Calculated properties

DFT-PBEsol gives B4As3P in Cm an enthalpy of formation of -0.1 eV/atom.
DFT (r2SCAN) gives Na3LiSn2O6 in P1 an enthalpy of formation of -1.8 eV/atom.